DFT results

* hexagonal La2O3 in P-3m1, F on O's site next to Ge on La's site, charge -1, spin 1/2, on the O site with 4 La at a mean 2.39 Å, about C1 symmetry, nucleus: Ge with 2 O at 1.93 to 1.99 Å and 1 La at 3.24 Å, part of the defect and with the most spin: DD-PBE0 on HSE06 geometries (remark: this charge is never the stable one) integrated spin magnetization in the atom's Voronoi volume 0.492 electrons
* monoclinic HfO2 in P21/c, La on Hf's site next to W on Hf's site, in its lowest form at each charge: DD-r²SCAN (remark: the supercell may bias an open shell's anisotropy; not checked against measurements) minimum eigenvalue of the elastic dipole tensor P(q = -1), electron chemical potential at the VBM (positive for a defect that expands the host) 13.0 eV, elastic dipole P_mid (intermediate eigenvalue, positive for outward expansion of the crystal), charge -1, EF = VBM 15.8 eV, P1 in the -1 charge state for EF = Ev (elastic dipole principal values ordered P1 ≥ P2 ≥ P3, positive for dilatation of the crystal) 23.4 eV